First-principles data

With r2SCAN on r2SCAN+rVV10 geometries, we obtain for an O atom (bonded to P of the surface) of reacted N2O (split into N2 (with no bond to the surface) and O (on P)) on pristine InP(110) (adsorbate coverage of 0.68 per nm²) (remark: other products may be lower) a ground-state Bader charge of O of -1.40 e, an O Bader charge (core-hole state, incl. hole charge) of -0.85 e and an increase in the adsorbate's Bader electron population with the core hole (an overestimate of the charge transfer) of 0.43. With DFT-r2SCAN, we obtain for a Zr-on-Ga substitution neighboring a native O interstitial in β-gallium oxide [C2/m, No. 12] (net charge -1, at the Ga lattice position having 6 O atoms 1.94 to 2.07 Å away) an O Bader charge (one atom, 1.0 Å from the defect center) of -1.26 e, a mean Bader charge on 2 O atoms at 1.9 Å from the defect centre of -1.30 e, a mean Bader charge on 2 Ga atoms at 2.3 Å from the defect centre of 1.95 e, an O Bader charge (one atom, 2.4 Å from the defect center) of -1.34 e, an O Bader charge (one atom, 2.6 Å from the defect center) of -1.32 e and an O Bader charge (one atom, 2.8 Å from the defect center) of -1.31 e. With DFT-r2SCAN, we obtain for a Ta-on-Hf substitution neighboring an Y-on-Hf substitution in HZO [Pc, No. 7] (polar orthorhombic, layer-by-layer Hf/Zr ordering on (001), defect charge 0) an O Bader charge (one atom, 0.9 Å from the defect center) of -1.25 e, an O Bader charge (one atom, 2.1 Å from the defect center) of -1.33 e, an O Bader charge (one atom, 2.4 Å from the defect center) of -1.34 e, an O Bader charge (one atom, 2.5 Å from the defect center) of -1.29 e, a mean Bader charge on 2 O atoms at 2.6 Å from the defect centre of -1.32 e and a mean Bader charge on 2 O atoms at 3.1 Å from the defect centre of -1.35 e. Calculations on a Hg-on-Mg substitution in periclase (magnesium oxide) (charge 0, atom: O with 5 Mg at 1.98 to 2.13 Å and 1 Hg at 2.28 Å, 2.3 Å from the defect) with DFT-r2SCAN yield a ground-state Bader charge of O of -1.54 e and a Δq_Bader(O) relative to the pristine bulk of 0.13 e. With DFT-r2SCAN, we obtain for a Ge-on-Zr substitution neighboring an Y-on-Zr substitution in monoclinic zirconia (charge -1, atom: O with 1 Ge at 1.85 Å, 1 Zr at 2.15 Å and 1 Y at 2.29 Å, 1.8 Å from the defect) a ground-state Bader charge of O of -1.33 e and a Δq_Bader(O) relative to the pristine bulk of -0.03 e. Calculations on a surface O atom (bonded to H and Si, and to Ni of the adsorbate; donating an H bond to O; 0.3 Å below the adsorbate-free surface's top heavy atom) beside the adsorbed product of the step Ni(CO)4 → Ni(CO)3* + CO on OH-terminated α-cristobalite SiO2(101) bearing 4.9 single Si–OH groups per square nanometer (adsorbate coverage of 0.61 per nm²) with r2SCAN on r2SCAN+rVV10 geometries (remark: the product may have lower forms) yield a ground-state Bader charge of O of -1.47 e and an O Bader charge (core-hole state, incl. hole charge) of -0.90 e. Calculations on Hf on Al's site next to La on Al's site in alpha-Al2O3 [R-3c] (charge +1) with DFT-r2SCAN yield a mean Bader charge on 3 O atoms at 1.6 Å from the defect centre of -1.52 e, a mean Bader charge on 3 O atoms at 2.8 Å from the defect centre of -1.57 e, a mean Bader charge on 2 Al atoms at 3.1 Å from the defect centre of 2.51 e, a mean Bader charge on 3 O atoms at 3.1 Å from the defect centre of -1.55 e, a mean Bader charge on 3 O atoms at 4.2 Å from the defect centre of -1.66 e and a mean Bader charge on 2 O atoms at 5.7 Å from the defect centre of -1.68 e. Calculations on an O atom (bonded to C, and to Zn of the surface; accepting an H bond from O) of intact adsorbed hexafluoroacetylacetone (enol) on fluorinated wurtzite ZnO(10-10), with 11.9 F per nm² (coverage 0.75 per nm²) with r2SCAN on r2SCAN+rVV10 geometries (remark: the surface is metastable, as it has a lower form; at best metastable, as a reacted form is lower; a bond of the surface opens; less sure, as electrons probably drifted into a level that the hole pulls down) yield an O Bader charge (core-hole state, incl. hole charge) of -0.72 e and an increase in the adsorbate's Bader electron population with the core hole (an overestimate of the charge transfer) of 0.17. With r2SCAN on r2SCAN+rVV10 geometries, we obtain for a surface O atom (bonded to H and Hf, and to Hf of the adsorbate; accepting an H bond from O; 0.1 Å above the adsorbate-free surface's top heavy atom) beside intact adsorbed Hf(OiPr)4 on hydroxylated monoclinic HfO2(-111), with 2.3 terminal OH and 2.3 bridging OH per nm² (coverage 0.57 per nm²) a ground-state Bader charge of O of -1.31 e and an O Bader charge (core-hole state, incl. hole charge) of -0.84 e. Calculations on a surface O atom (bonded to 2 H and Al; donating an H bond to Cl, donating an H bond to O; level with the adsorbate-free surface's top heavy atom) beside intact adsorbed AlCl3 on AlN(0001) with H2O adsorbed on a quarter of the first-layer Al atoms and OH on all the others (adsorbate coverage of 1.00 per nm²) with r2SCAN on r2SCAN+rVV10 geometries (remark: the slab has an unscreened polarization field; the surface is metastable, as it has a lower form; a bond of the surface opens) yield a ground-state Bader charge of O of -1.47 e and an O Bader charge (core-hole state, incl. hole charge) of -0.89 e. Calculations on an O atom (bonded to Mo) of intact adsorbed MoO2Cl2 on pristine In0.5Ga0.5As(110) (adsorbate coverage of 0.69 per nm²) with r2SCAN on r2SCAN+rVV10 geometries (remark: the alloy is an ordered stand-in) yield a ground-state Bader charge of O of -0.75 e. Calculations on a surface O atom (bonded to 3 Ti, and to Si of the adsorbate; 0.2 Å above the adsorbate-free surface's top heavy atom) beside the adsorbed product of the step O-H* + Si2Cl6 → O-Si(SiCl3)Cl2* + HCl (SiCl3 = trichlorosilyl) on TiN(111), with a full layer of O in the places of the next N, and H on one O in three (coverage 1.08 per nm²) with r2SCAN on r2SCAN+rVV10 geometries (remark: an idealized termination; the product may have lower forms) yield a ground-state Bader charge of O of -1.53 e and an O Bader charge (core-hole state, incl. hole charge) of -0.93 e.